Calculated properties

| crystal | symmetry | case | observed | theory | remark | calculated band-gap energy [eV] |
|---|---|---|---|---|---|---|
| C$_3$H$_9$In | P4$_2$/n, #86 | under 1.5 GPa pressure | - | mTASK | - | 5.70 |
| B2 VRu | Pm$\bar{3}$m, #221 | under 12 GPa pressure | VRu (CsCl type, Pm-3m) at ambient pressure: band gap 0 eV (a metal, no gap) | HISS | - | 0.00 |
| ordered AlP$_{0.25}$As$_{0.75}$ | Amm2, #38 | - | - | B3PW91 | - | 2.60 |
| As1 Cu1 Li1 Rb1 | P2$_1$/m, #11 | (001) plane strained biaxially by +3%, remaining dimensions unchanged | - | GW (G0W0@HSE06) | - | 1.39 |
| Co1 Fe2 Mn3 | P2/m, #10 | constrained to the Fe$_2$CoPt$_3$ lattice | - | DFT-LDA | doubtful | 0.00 |
| C2 F6 Mn6 Si1 | P$\bar{3}$1m, #162 | - | - | HSE06 hybrid DFT | - | 0.00 |
| Al7PSb6 | I-4m2 | - | - | HSE06 hybrid DFT | - | 1.44 |
| Cd5 S5 Se1 Sn1 | Cm, #8 | constrained to the Cd$_5$ZnS$_5$Se lattice | - | HSE06@PBE | - | 1.81 |
| F2 Fe1 O8 Sb2 V1 | P$\bar{1}$, #2 | constrained to the FeVP$_2$O$_8$F$_2$ lattice | - | r2SCAN meta-GGA | - | 0.00 |
| C6H4S4 | P21/c | at 4.5 GPa | - | HSE06+D3(BJ) | - | 1.67 |
| Mn6SiGeC2 | I-42m | - | - | PBEsol+DMFT | - | 0.00 |
| Mg3CdZn3O7 | R3m | +2.4% biaxial strain in the (0001) plane | - | LAK | - | 1.24 |
| N-niobia | - | (001) biaxial strain, ε = -2% | unstrained Nb2O5 (amorphous): band gap 3.4 eV | HISS | - | 4.03 |
| NiAs-type ScTe | P63/mmc | -1.5% biaxial strain in the (10-10) plane | - | DFT (PBEsol) | - | 0.00 |
| Hf3TiCu2 | Amm2 | - | - | BLYP | - | 0.00 |
| chalcopyrite zinc germanium diarsenide | I$\bar{4}$2d, #122 | under 0.5 GPa pressure | ZnGeAs2 (I-42d) at ambient pressure: band gap 1.15 eV | mBJ | - | 1.08 |